{"formula": "NbNi2B2", "sg": "#36", "xc": "DFT (r2SCAN)", "electric field gradient Vzz at Nb [×10²¹ V/m²]": -2.74, "asymmetry parameter of the electric field gradient at Nb": 0.62, "unsigned quadrupole coupling constant (QCC) of Nb [MHz]": 21.2, "highest nuclear quadrupole resonance frequency of niobium [MHz]": 3.42}
{"formula": "Fe2NiPt", "sg": "Pmmm", "xc": "DFT (r2SCAN)", "real part of the dielectric function at 633 nm": -0.81, "imaginary relative permittivity (2nk) at 633 nm": 31}
{"formula": "Hf2TiNi4As4", "sg": "#6", "xc": "DFT (r2SCAN)", "average net Bader charge per Hf atom [e]": 1.69, "average net Bader charge per Ti atom [e]": 1.40, "average net Bader charge per Ni atom [e]": -0.20, "average net Bader charge per As atom [e]": -0.99}
{"formula": "Tb4Si3S12", "sg": "#14", "xc": "r2SCAN shifted to the HSE06 gap", "nb(589 nm)": 2.41, "index of refraction at 589 nm along a principal axis tilted 44° from a": 2.42, "index of refraction at 589 nm for light polarized 23° from the c-axis": 2.45}
{"formula": "CeRhGa", "sg": "#62", "xc": "DFT (r2SCAN)", "n(Ga 4s) per atom summed over filled states": 1.1, "centre of gravity of the occupied Ga 4s states with respect to the Fermi energy [eV]": -6.64, "n(Ga 4p) per atom summed over filled states": 1.9, "centre of gravity of the occupied Ga 4p states with respect to the Fermi energy [eV]": -2.50}
{"formula": "La6FeSn2", "sg": "Fm-3m", "xc": "DFT (r2SCAN)", "ħω_p (intraband, unscreened) [eV]": 2.95, "energy of the lowest-lying plasmon [eV]": 9.62, "solar absorptivity of the opaque material [%]": 45, "T_vis of a 10 nm film [%]": 22, "average interband ε₂ between 800 and 2500 nm": 34}
{"formula": "Ba8IrO2", "sg": "#12", "xc": "r2SCAN+rVV10", "theoretical band gap with SOC [eV]": 0.00}
{"formula": "Ra2OsO4", "sg": "#139", "xc": "DFT (r2SCAN)", "formation enthalpy [eV/atom]": -2.09}
{"formula": "HfFeNiAl", "sg": "F-43m", "xc": "DFT (r2SCAN)", "volume-normalised absorption cross-section of a small spherical particle in water over 400–700 nm [μm²/μm³]": 15, "volume-normalised absorption cross-section of a small spherical particle in water over 700–1350 nm [μm²/μm³]": 6.6}
{"formula": "Rb4PbU3O12", "sg": "#229", "xc": "DFT (r2SCAN)", "n(Rb 4p) per atom summed over filled states": 5.9, "occupied Rb 4p band centre relative to the VBM [eV]": -9.39, "n(Pb 6s) per atom summed over filled states": 1.8, "occupied Pb 6s band centre relative to the VBM [eV]": -5.36, "n(Pb 6p) per atom summed over filled states": 0.9, "occupied Pb 6p band centre relative to the VBM [eV]": -3.48}
{"formula": "Cs2LiMnBr5", "sg": "#36", "xc": "r2SCAN+U+rVV10", "largest local spin moment inside an integration sphere [μB]": 4.52, "relative energy of the lowest-lying non-altermagnetic spin structure (lowest altermagnet taken as zero) [meV per magnetic atom]": -1.5}
{"formula": "YMnSi", "sg": "#62", "xc": "DFT (r2SCAN)", "V/N [Å³/atom]": 19.2}